DFT results

## Au₂N₄TeSe (space group P1̄, no. 2), P-1 order with 100% unlike pairs
r2SCANh results
remark: doubtful: it includes the strain energy of another functional's geometry
configurational energy (P1 ordering taken as zero): 1.316 meV per atom

## SrAg₂GeS₃Se (space group P2₁, no. 4)
hybrid DFT (HSE06) results
configurational energy (P1 ordering taken as zero): -0.944 meV per atom

## NaGaCl₃Br (space group Cc, no. 9)
optB86b-vdW results
remark: doubtful: it includes the strain energy of another functional's geometry
configurational energy (P1 ordering taken as zero): -0.976 meV per atom